Simulation summary

binary-encounter-Bethe (BEB) theory on Hartree-Fock orbitals with an ωB97M-V threshold gives gaseous SnCl3(acac) (name: (acetylacetonato)trichlorotin) (remark: not checked against measurements) a total cross section for ionization by electron impact at 10 eV of 0.0445 Å², a total cross section for ionization by electron impact at 12 eV of 0.355 Å², a total cross section for ionization by electron impact at 15 eV of 2.54 Å², a total cross section for ionization by electron impact at 20 eV of 7.77 Å², a total cross section for ionization by electron impact at 30 eV of 15.9 Å² and a total cross section for ionization by electron impact at 50 eV of 23.0 Å².
detailed balance with unit sticking on optB88-vdW//rev-vdW-DF2 predicts that RuH2(PF3)4 surface species on a RuAl(100) slab with aluminum termination (remark: the same calculation in rev-vdW-DF2 missed its lab check on binding energies; some starts fell apart, so it may be short-lived) has a log10 of the desorption rate constant in s⁻¹ at 200 °C of 9.5, a log10 of the desorption rate constant in s⁻¹ at 300 °C of 10.9 and a log10 of the desorption rate constant in s⁻¹ at 400 °C of 11.9.
RPBE//rev-vdW-DF2 gives Ru(CH2CHCH) on the (0001) surface of ruthenium (remark: the same calculation in rev-vdW-DF2 missed its lab check) an E_form (ref. Ru(s), CH4(g), H2(g)) of 4.48 eV.
r²SCAN+rVV10 + harmonic transition-state theory on rescaled rev-vdW-DF2 geometries and vibrations gives out-diffusion of hydrogen at the (110) face of rhodium (H coverage 1.6 nm⁻², lowest-energy subsurface site (depth ≤ 2.15 Å) → lowest-energy adsorption site, no tunneling correction) a log10 k (k in s⁻¹) at 200 °C of 12.3, a log10 k (k in s⁻¹) at 300 °C of 12.4 and a log10 k (k in s⁻¹) at 400 °C of 12.5.
HSE06 (partly with r²SCAN force constants) + T-matrix and Boltzmann transport gives the C_Ga defect in alpha-gallium sesquioxide (space group R-3c) (charge state +1, off-center C, free-carrier scattering neglected, defect concentration 1×10²⁰ cm⁻³) (remark: the same calculation in r2SCAN missed its lab check on dopants that give free carriers) an average phonon-defect relaxation rate 1/τ at 1.5 THz, mass mismatch only of 0.16 ns⁻¹, an average phonon-defect relaxation rate 1/τ at 2 THz, mass mismatch only of 0.49 ns⁻¹, an average phonon-defect relaxation rate 1/τ at 3 THz, mass mismatch only of 2.6 ns⁻¹, an average phonon-defect relaxation rate 1/τ at 4 THz, mass mismatch only of 11 ns⁻¹, an average phonon-defect relaxation rate 1/τ at 6 THz, mass mismatch only of 48 ns⁻¹ and an average phonon-defect relaxation rate 1/τ at 8 THz, mass mismatch only of 56 ns⁻¹.
r²SCAN on HSE06 geometries gives the V_O–V_O center in ordered Hf0.5Zr0.5O2 (space group Pc) (polar orthorhombic phase, Hf and Zr in alternate (001) planes, charge -1, spin 1/2, on the O site with 2 Hf and 2 Zr at a mean 2.19 Å and the O site with 2 Hf and 2 Zr at a mean 2.19 Å, about C1 symmetry, nucleus: Hf with 7 O at 2.04 to 2.26 Å, 3.5 Å from the atom with the most spin) (remark: this charge is never the stable one) a local spin population from Voronoi analysis of 0.011 electrons.
r²SCAN+rVV10 predicts that a C atom (in a molecule with no bond to the surface; bonded to H, O and 2 C) of intact adsorbed iPrOH on hydroxylated alpha-phase Al2O3 (0001) with 15.3 × 10¹⁴ bridging OH groups per cm² (θ = 0.73 nm⁻²) has a length of the C–H bond of 1.09 Å, a length of the C–O bond of 1.42 Å, a C–C bond length of 1.52 Å and a vertical distance above the highest heavy atom of the adsorbate-free surface of 3.4 Å.
r²SCAN+rVV10 gives a single Cu adatom on Cu(110) under 1.5% biaxial tensile strain a closest Cu separation at the diffusion saddle point (lowest-barrier hop) of 2.30 Å, an adatom z coordinate at the saddle point of the easiest hop, with the clean surface's topmost atom at z = 0 of 1.06 Å, a net atomic charge from Bader analysis at the saddle of the easiest hop of 0.01 e and an abs(ms) of the adatom from Hirshfeld partitioning, saddle point of the lowest-barrier hop of 0.00 Bohr magnetons.
PBEsol on rescaled r²SCAN geometries gives interstitial B (B_i) diffusion in TiSi (titanium monosilicide) (space group Pnma) (remark: not checked against measurements) a diffusion barrier along [010] without ZPE correction of 1.83 eV and a migration energy Em along [010] including r2SCAN ZPE of 1.81 eV.
LAK on r²SCAN geometries predicts that an O atom (bonded to 3 In and 1 Zn; 2.58 Å from the defect) at an O vacancy holding one H (charge -1; as H on metal; the missing O was bonded to 3 In; nearest metals In at 1.9 Å, In at 2.2 Å, In at 2.4 Å, In at 2.5 Å and Ga at 3.6 Å) in amorphous In-Ga-Zn oxide (In:Ga:Zn = 5:1:6) (remark: such values missed their lab check; a learned potential made the glass; it may ionize in a larger cell; metals trap two of the electrons, and in HSE06 such forms are almost never as stable as charge +1; includes a lasting rearrangement of the glass) has a ¹⁷O quadrupole coupling constant (C_Q) of -2.07 MHz.
detailed balance with unit sticking on rev-vdW-DF2 gives HF surface species on a NbSi2(10-12) slab with silicon termination (remark: this method missed its lab check on binding energies) a log10 of the desorption rate constant in s⁻¹ at 200 °C of 11.9, a log10 of the desorption rate constant in s⁻¹ at 300 °C of 12.2 and a log10 of the desorption rate constant in s⁻¹ at 400 °C of 12.4.
PBE0-D3(BJ)//ωB97X-D3(BJ) predicts that the reactant complex of the gas-phase ligand exchange Ru(Me-amd)2(CO)2 + AlH3 → RuH(Me-amd)(CO)2 + AlH2(Me-amd) (singlet; Me-amd: N,N'-dimethylacetamidinate) (remark: not checked against measurements) has a H − H(separated reactants) at 298 K of -119.7 kJ/mol.
ωB97X-D3(BJ) gives an intermediate of the gas-phase ligand exchange MoCl4 + BH3 → MoHCl3 + BH2Cl (triplet, with both the old and the new bonds) a r_B–Cl (bond formed during the reaction) of 1.87 Å and a MBO(B–Cl) for the bond formed during the reaction of 0.93.
ωB97M-V//ωB97X-D3(BJ) predicts that the gas-phase fragmentation [Si(OH)3]⁺ → [Si(OH)2]⁺ + OH (remark: not checked against measurements) has an energy of dissociation at 0 K of 5.74 eV.
RPBE gives Si at the coincidence interface of Ru(0001) with Ti-terminated TiN(111) (one solute atom per 1.01 nm², matched at 16:13 surface cells, rotated by 13.9°, TiN strained by 0.3% and 0.3%) (remark: the same calculation in r2SCAN missed its lab check; an idealized interface, with no sites tried inside the TiN; the conductor would break within itself first) a change in ideal work of separation per segregant atom, Rice-Wang thermodynamic model, segregant on the Ru fracture surface (negative if embrittling) of -0.47 eV.
DFT (LDA) predicts that perovskite-phase CaTiO3 with 1 yttrium and 1 tantalum co-substituted for titanium in every 8 formula units (stress-free P1 cell, most stable ordering found, pseudocubic frame with a ≤ b ≤ c) (remark: not checked against measurements; the cell is polar, so this may be a frozen ferroelectric's response; includes local shifts around the defects) has an ionic contribution to the polarization based on formal charges of 4.8 μC/cm².